TaPt2 (#71), neutral Pt-site vacancy, 27-atom supercell, Ta-rich conditions
functional: HSE
remark: doubtful: it includes the strain energy of another functional's geometry
E_f: 1.50 eV

FeCoAl (P3m1), neutral Al-on-Co antisite (14-fold site), 36-atom cell, from the pure elements
functional: PET-OMat-S (machine-learned potential)
E_f: 0.41 eV

Ti2CGe (#166), neutral C-site vacancy, 28-atom supercell, elemental reference states
functional: r²SCAN
E_f: 3.13 eV

Ca2ScPt7P3 (#119), neutral antisite Sc on the Pt sublattice (site 2 of 4), 26-atom supercell, elemental reference states
functional: PET-OMat-S (machine-learned potential)
E_f: 0.62 eV

K2Na3AuO4 (#12), neutral K interstitial, 30-atom supercell, elemental reference states
functional: r²SCAN
E_f: 1.47 eV

GaBNP, neutral N-site vacancy in a sheet, 32-atom supercell, elemental reference states
functional: PBEsol+D3
remark: doubtful: it includes the strain energy of another functional's geometry
E_f: 3.74 eV

Si2C (P2/m), neutral C interstitial, 24-atom cell, Si-rich
functional: r²SCAN
E_f: 1.56 eV

copper(II) hexafluorosilicate (#2), neutral F interstitial, 32-atom supercell, elemental reference states
functional: SOGGA
remark: doubtful: it includes the strain energy of another functional's geometry
E_f: 1.46 eV

Rh2ZnB (#11), neutral B-site vacancy, 32-atom supercell, elemental reference states
functional: MACE-MPA-0 (machine-learned potential)
E_f: 1.63 eV

Mg2MnAu9 (#123), neutral N interstitial defect, 24-atom supercell, elemental reference states
functional: rMS-RPBEl
remark: doubtful: it includes the strain energy of another functional's geometry
E_f: 3.05 eV

InGa3AlN5 (#44), neutral N-site vacancy (site 1 of 5), 50-atom supercell, elemental reference states
functional: r²SCAN
E_f: 4.83 eV

Sc4Ag2CuAl (#166), neutral antisite Ag on the Sc sublattice (8-fold site), 32-atom supercell, elemental reference states
functional: r2SCAN+SOC
E_f: 0.95 eV